First-principles data

crystal & system & theory & remark & ΔE vs. H(ads) [eV] \\
\hline
interstitial H atom beneath the Pd(111) surface & the most weakly bound atom of an adsorbed layer of 10.1 H atoms/nm² (6 per cell), with the others left on the surface, most stable site 2.15 to 4.3 Å deep & BEEF-vdW on rescaled rev-vdW-DF2 geometries & the same calculation in rev-vdW-DF2 missed its lab check on pure metals & 0.38 \\
interstitial H atom beneath the Ru(10-10) surface & the most weakly bound atom of an adsorbed layer of 10.1 H atoms/nm² (7 per cell), with the others left on the surface, most stable site up to 2.15 Å deep & rev-vdW-DF2 & this method missed its lab check on pure metals & 0.90 \\